Calculations on an O atom (neighbours In at 2.09 Å (which has 6 O), Zn at 2.15 Å (5 O), In at 2.21 Å (6 O), In at 2.29 Å (6 O)) in a-In–Ga–Zn–O with cation ratio In:Ga:Zn = 3:1:2 (defect-free, melt-quenched sample 7) with LAK ΔSCF on r2SCAN geometries (remark: not checked against measurements; a learned potential made the glass) yield an O 1s BE shift vs. mean O BE of the defect-free film of -0.47 eV.